ωB97X-D3(BJ) run on gaseous CFClBrI⁺, doublet, cation of: bromochlorofluoroiodomethane finished: r(C-F) = 1.313 angstrom, r(C-Cl) = 1.702 angstrom, r(C-Br) = 1.944 angstrom, r(C-I) = 2.163 angstrom, bromine–carbon–chlorine angle = 115 °, bromine–carbon–fluorine angle = 111 °
ωB97X-D3(BJ) run on gaseous CF3Br⁺, doublet, cation of: bromotrifluoromethane (remark: a structure keeps a stray imaginary mode) finished: distance from the carbon centre to a ligand fluorine atom = 1.276 angstrom, r(C-Br) = 2.251 angstrom, smallest angle between C–Br and C–F bonds at the same C atom = 101 °, maximum Br-C-F angle = 104 °, F-C-F bond angle (min.) = 115 °, largest ∠F–C–F = 116 °
ωB97X-D3(BJ) run on gaseous CF2BrI, name: bromodifluoroiodomethane finished: distance from the carbon centre to a ligand fluorine atom = 1.337 angstrom, r(C-Br) = 1.926 angstrom, r(C-I) = 2.130 angstrom, bromine–carbon–fluorine angle = 109 °, bromine–carbon–iodine angle = 112 °, F–C–F angle = 108 °
ωB97X-D3(BJ) run on gaseous CF⁺, singlet, cation of: carbon monofluoride finished: r(C-F) = 1.158 angstrom